First-principles data

* aqueous cleavage of the Si-N bond of Si(NH2)2(OH)-NHSiH3 (a cluster model of silicon nitride) by water (helped by acetic acid), 3 added explicit waters, c(etchant) = 1 mol/L, along the associative path: ωB97M-V/C-PCM//B3LYP-D4 (remark: this method missed its lab check; probably overstates the barrier, as another protonated group would leave first; ωB97M-V's Si-N barriers are far below those from measured etch rates) ΔG‡(25 °C, largest rise from reactants or any earlier minimum) 42.9 kJ mol⁻¹, log10(k_Eyring/s⁻¹) per bond at 25 °C with 1 mol/L etchant 5.3
* HfF4 (100), ligand transfer F* + TiCl4 → Cl* + TiFCl3, which hands Cl to a top Hf atom (originally bonded to 6 F), in-plane supercell area: 1.52 nm2: transition-state theory on HSE06-D3(BJ)//r²SCAN+rVV10 (remark: r2SCAN+rVV10 missed its lab check on barriers; a higher saddle may lie on the way; a lower path may exist; the products lie above the transition state; the saddle may be that of another motion) log10 of the reaction rate per free site (s⁻¹) from the gas at 1 Torr and 350 °C 4.0, log10(k/s⁻¹) from the adsorbed state at 150 °C 8.1, log10(k/s⁻¹) from the adsorbed state at 250 °C 9.0, log10(k/s⁻¹) from the adsorbed state at 350 °C 9.7
* cubic Pt (Fm-3m), (001)[100] shear loading, all other σij = 0: r2SCAN (remark: a lower, probably false magnetic state was set aside) lowest phonon frequency at 4.4% shear strain (small-supercell wavevectors, translational modes excluded, negative if imaginary) 2.00 THz
* Ta-doped InGaZnO4 (R3m, 25% of Zn sites substituted, 3.1×10²¹ cm⁻³), crystalline, separate Ga and Zn layers, periodic dopants (q = 0, site sym. m), undoped r2SCAN cell, w/o SOC: LAK on r²SCAN geometries (remark: not checked against measurements; another form is close in energy, and other methods may prefer it) fraction of spectral weight remaining in the unfolded band at the Fermi surface (FS) 75 %, projection of the band onto Ta atoms at the Fermi surface 11 %, pre-doping band weight on the replaced atom at EF 2.0 %
* (Ta, N)-codoped ZrO2 in the antipolar Pbca structure (3.12% cation and 1.56% anion substitution, respectively), fully relaxed, single Zr31TaO63N SQS: HSE06 on r²SCAN+rVV10 geometries (remark: not checked against measurements) highest occupied level relative to that of the polar Pca2_1 phase, aligned at the anions -0.20 eV, CBM relative to the polar Pca21 phase's CBM, anion-aligned -0.13 eV
* bare Cu(111), reaction Et2S2 → C2H5S* + C2H5S* (Et2S2 = diethyl disulfide), 0.88 nm² cell: rev-vdW-DF2//r²SCAN+rVV10 (remark: not checked against measurements) final-state energy with products adsorbed, relative to reactants at infinite separation -2.29 eV
* the reaction (MeCp)* → cyclo[C(CH2)CHCHCHCH]* + H* on Ru(0001): harmonic transition-state theory on optB88-vdW//rev-vdW-DF2 (remark: the same calculation in rev-vdW-DF2 missed its lab check on barriers) log10 kf(200 °C) in s⁻¹ 10.8, log10 kf(300 °C) in s⁻¹ 11.1, log10 kf(400 °C) in s⁻¹ 11.4, log10 kb (s⁻¹ per site, unit coverages) at 300 °C 6.4
* boron at the coincidence-lattice interface of rhodium (111) with the nitrogen-terminated (0001) face of WC-type TaN, one solute per 1.00 nm² of interface, lattice-matched at 16:13 surface cells with a 13.9° twist, mismatch strain of 1.5% and 1.5% taken up by TaN: r2SCAN (remark: not checked against measurements; an idealized interface, with no sites tried inside the TaN; the host has moments that may be an artifact; the fracture surfaces are metastable) E_seg^FS, interstitial solute from bulk Rh to the TaN fracture surface (negative = bound) -1.22 eV
* TiN (100), bare, reaction [C4H7O]* + Mo(cht)(CO)3 → [C4H7O]Mo(cht)(CO)2* + CO (Mo(cht)(CO)3 = tricarbonyl(cycloheptatriene)molybdenum) at a full inhibitor layer of butanal (bound by butanal → C4H7O* + ½ H2; 5.6 per nm²), 1.78 nm² periodic slab model: optB88-vdW//r²SCAN+rVV10 (remark: not checked against measurements; a spectator ligand has slipped on or left its metal; its electronic state is in doubt) Ea from the adsorbed state 3.13 eV
* cubic CuPd (Pm-3m), slip along [001] on the (100) plane: RPBE on r²SCAN geometries (remark: not checked against measurements) γ_usf with in-plane atomic positions held fixed and relaxation along the plane normal 1064 mJ/m²
* rutile SnO2 (P4_2/mnm), Cd_{Sn} center: DD-RSH-CAM (remark: a charge may not be stable; the host's gap may be too wide) (0/-1) charge transition level above the VBM 1.70 eV, (0/-1) charge transition level below the CBM 2.45 eV, (-1/-2) charge transition level above the VBM 1.91 eV, (-1/-2) charge transition level below the CBM 2.23 eV
* 3C-SiC (F-43m), diffusion of C-site N via C vacancies, path: the lowest for long-range travel, charge +1: HSE06 (remark: a rival form or path lies close; not checked against measurements) lowest eigenvalue of the saddle-point elastic dipole tensor relative to the orientation-averaged ground state (positive for lattice expansion) -11.4 eV, intermediate principal value of the saddle-point elastic dipole tensor relative to the orientation-averaged ground state (positive = expansive) -6.8 eV, largest principal value of the saddle-point elastic dipole tensor relative to the orientationally averaged ground-state dipole tensor (positive for lattice expansion) 24.5 eV
* tetragonal CuAl2 (I4/mcm), substitutional Al on the Cu sublattice paired with a single Cu vacancy: r²SCAN + transition-state theory with r²SCAN vibrations (remark: this method missed its lab check on diffusion in compounds) base-10 logarithm of the c-axis defect diffusivity in cm²/s at 300 °C -10.5
* the gas-phase dissociative ionization e⁻ + W(OH)3 → W(OH)2 + OH⁺ + 2 e⁻: PBE0-D3(BJ)//ωB97X-D3(BJ) (remark: not checked against measurements; a ground state's spin is unsure) thermochemical threshold at 0 K 17.36 eV
* gaseous HfCl4, 10 Pa diluted in 100 Pa N2: ωB97M(2)//PBE0-D3(BJ) (remark: not checked against measurements) log10 of the fraction of formula units in monomeric form at equilibrium at 100 °C 0.0, log10 of the fraction of formula units in monomeric form at equilibrium at 200 °C 0.0, log10 of the fraction of formula units in monomeric form at equilibrium at 300 °C 0.0, log10 of the fraction of formula units in monomeric form at equilibrium at 400 °C 0.0
* HF-dosed β-Si3N4(0001) with 6.0 nm⁻² NH2 and 6.0 nm⁻² NH, at HF coverage 2.7 nm⁻², in-plane supercell area: 1.50 nm2: r²SCAN+rVV10 ⟨q_Bader⟩, added F, CN_Si = 1 -0.89 e, d(F-Si), mean for added F bonded to 1 Si 1.611 angstrom
* polar orthorhombic HfO2 (space group 29) with cation-site Sr at 3.12% and compensating O vacancies on 1.56% of the O sublattice, biaxially strained (+1%) (001) film, single Hf31SrO63 SQS, coherent polarization reversal through the tetragonal structure: PBEsol (remark: not checked against measurements; the tetragonal structure is no minimum here, so the path may pass by others) end-point energy difference of the switching path (final minus initial) at fixed dopant arrangement 22.8 meV per formula unit, spontaneous polarization Ps (half the switched charge along c) 46.5 μC/cm2
* amorphous InGaZnO4 of low density (5.53 g/cm³), In atom (with a share of the trapped electrons; neighbours O at 2.16, 2.23, 2.28 and 2.42 Å; nearest metal In at 2.86 Å; 3.99 Å from the defect) at interstitial H (charge -1; as a hydroxyl; nearest metals Zn at 2.5 Å, Zn at 2.5 Å, In at 2.6 Å, Ga at 2.7 Å and Ga at 2.9 Å): r2SCAN (remark: a learned potential made the glass; metals trap two of the electrons, and in HSE06 such forms are almost never as stable as charge +1) additional s electron count in the atom's sphere compared with its defect-free value 0.14
* wurtzite-structure AlN containing 8.33 at.% zinc and 8.33 at.% titanium relative to total cations, film orientation (0001), +2% biaxial strain, Al40Zn4Ti4N48 simulation cell, one quasi-random structure: LDA (remark: the same calculation in r2SCAN+rVV10 missed its lab check) kt^2 17.3 %
* aqueous-phase [Ru(C3H4N2)(H2O)5]2+, octahedral, singlet, ligand bound by 1 ring N, protonated at ring N; ligand, in any protonation state: imidazole: B3LYP-D4/C-PCM with no outer waters O-H bond distance (most positive H) 0.972 angstrom, E_ZPE 525.6 kJ mol⁻¹, ligancy of Ru 6
* gas-phase reaction WF6 + Si(OH)(CH3)(OSiH3)2 → W(OSi(CH3)(OSiH3)2)F5 + HF, second reactant: a molecular model of a silanol beside a methyl; surface modeled: a low-k organosilicate: PBE0-D3(BJ)//ωB97X-D3(BJ) (remark: not checked against measurements) enthalpy of reaction at 298 K -23.9 kJ mol⁻¹
* α-Al2O3 (0001), clean surface, reaction Al(dmae)* + Hdmae(g) → Al(dmae)2* + H* (on O) (dmae = 2-dimethylaminoethoxide) at a top Al atom (originally bonded to 3 O), in-plane supercell area: 1.37 nm2: r²SCAN+rVV10 (remark: not checked against measurements; crowded by its periodic images) reaction energy of ligand uptake -3.51 eV
* antimony-doped Hf0.5Zr0.5O2, antipolar orthorhombic phase (Pbca), 18.8% of cation sites doped, 4.69% of oxygen sites vacant as compensation, fully relaxed, single Hf13Zr13Sb6O61 SQS: PBEsol (remark: not checked against measurements; the antipolar phase is strongly distorted) total energy relative to the ferroelectric orthorhombic phase (Pca21) 12.5 meV per formula unit
* α-quartz SiO2 (P3221), Cu on Si's site, charge -2, spin 1/2, about C2 symmetry, nucleus: Si with 4 O at 1.55 to 1.65 Å, 3.12 Å from the atom with the most spin, mean of 2 alike: DD-PBE0 on HSE06 geometries (remark: the isotropic part lacks core polarization) ²⁹Si Fermi contact term 1.83 MHz, axial spin-dipolar term b of the ²⁹Si A-tensor (A∥ = a_iso + 2b) 0.48 MHz